{"compound": "amorphous InGaZnO4 with a low mass density of 5.24 g cm⁻³", "system": "Ga atom (bonded to 4 O; 3.94 Å from the defect) at interstitial H (charge -1; as H on metal; nearest metals In at 1.8 Å, In at 2.9 Å, Zn at 3.3 Å, In at 3.4 Å and Zn at 3.5 Å)", "method": "r2SCAN meta-GGA", "remark": "such values missed their lab check; a learned potential made the glass; usually not the lowest form at this charge", "quadrupole coupling C_Q of ⁷¹Ga [MHz]": 14.5, "field-gradient asymmetry η": 0.39}